DFT results

Compound, Case, Theory, Remark, Result
substitutional S on the Mo sublattice at the (211) twin boundary in C11b MoSi2, "lowest-energy site, one solute atom per 0.85 nm²", r²SCAN, -, shortest S–Si interatomic distance involving the solute 2.21 Å; shortest S–Mo interatomic distance involving the solute 2.49 Å; Q_Bader(S solute) -1.30 e; volume of the Voronoi polyhedron around the S solute 15.9 Å^3
the reaction Ru(dmpd)* + O* → Ru* + CH3C(CH2)CHC(CH3)CH2O* on Ru(10-11), "dmpd: 2,4-dimethylpentadienyl", r2SCAN+rVV10//rev-vdW-DF2, this method puts whole depositions too far uphill, ΔE of reaction with adsorbates at infinite separation 1.18 eV